DFT results

| compound | system | method | remark | result |
|---|---|---|---|---|
| Ru(0001) with 1 ML of H in fcc sites | C atom (bonded to 3 F, and to Ru of the surface) of intact adsorbed CF3, surface concentration Γ = 0.99 nm⁻² | r²SCAN ΔSCF on r²SCAN+rVV10 geometries | its lab check passed, but had no case like this; at best metastable, as a reacted form is lower | core-level C 1s binding energy (from the Fermi level, calibrated to one measured line) 289.31 eV |
| bare Mo(110) | C atom (bonded to 3 H and N; one of 4 alike) of intact adsorbed W(NtBu)2(NMe2)2, coverage 0.65 per nm² | RPBE ΔSCF on r²SCAN+rVV10 geometries | its lab check passed, but had no case like this; partly dissociated, with a bond stretched by over 18%; at best metastable, as a reacted form is lower | core-level C 1s binding energy (from the Fermi level, calibrated to one measured line) 285.24 eV |
| clean bixbyite In2O3(111) surface | C atom (bonded to 2 O and C, and to O of the surface) of intact adsorbed acetic acid, surface concentration Γ = 0.56 nm⁻² | r²SCAN ΔSCF on r²SCAN+rVV10 geometries | at best metastable, as a reacted form is lower | core-level C 1s binding energy (from the vacuum level of the adsorbate-free surface, calibrated to one measured line) 293.22 eV |
| bare 4H-SiC(11-20) | C atom (in C2H5O; bonded to 2 H, O and C) of reacted EtOH (split into C2H5O (on Si) and H (on C)), coverage 0.93 per nm² | HSE06 ΔSCF on r²SCAN+rVV10 geometries | other products may be lower | core-level C 1s binding energy (from the vacuum level of the adsorbate-free surface, calibrated to one measured line) 291.13 eV; core-level C 1s binding-energy shift (relative to the substrate's own line) 3.23 eV |
| clean Si(111)-(2×2) adatom–rest-atom surface | C atom (in CH3; bonded to 3 H, and to Si of the surface; one of 2 alike) of reacted InMe3 (split into CH3In (on Si) and 2 × CH3 (on Si)), surface concentration Γ = 0.65 nm⁻² | PBEsol ΔSCF on r²SCAN+rVV10 geometries | its lab check passed, but had no case like this; the real surface's full reconstruction is left out; other products may be lower | core-level C 1s binding energy (from the vacuum level of the adsorbate-free surface, calibrated to one measured line) 288.70 eV |
| bare AlN (10-10) substrate | C atom (bonded to O and Mo, and to N of the surface; C-O 1.33 Å, C-Mo 2.22 Å, C-surface N 1.35 Å) of intact adsorbed Mo(CO)6, surface concentration Γ = 1.08 nm⁻² | r²SCAN ΔSCF on r²SCAN+rVV10 geometries | its lab check passed, but had no case like this; a bond of the surface opens; less sure, as electrons probably drifted into a level that the hole pulls down | core-level C 1s binding energy (from the vacuum level of the adsorbate-free surface, calibrated to one measured line) 290.86 eV |
| wurtzite ZnO(10-10) fluorinated to 11.9 F/nm² | C atom (in C3H9Si; bonded to 3 H and Si; one of 3 alike) of reacted SiMe3Cl (split into C3H9Si (on F) and Cl (on Zn)), surface concentration Γ = 0.75 nm⁻² | HSE06 ΔSCF on r²SCAN+rVV10 geometries | its lab check passed, but had no case like this; the surface is metastable, as it has a lower form; other products may be lower | core-level C 1s binding energy (from the vacuum level of the adsorbate-free surface, calibrated to one measured line) 290.08 eV |
| amorphous HfO2 with 6.7 F per nm² | C atom (bonded to 3 H and N; one of 2 alike) of intact adsorbed HNMe2, coverage 0.84 per nm² | PBEsol ΔSCF on r²SCAN+rVV10 geometries | its lab check passed, but had no case like this; one small patch, and a learned potential made the glass; the surface is metastable, as it has a lower form; a bond of the surface opens | core-level C 1s binding energy (from the vacuum level of the adsorbate-free surface, calibrated to one measured line) 291.48 eV |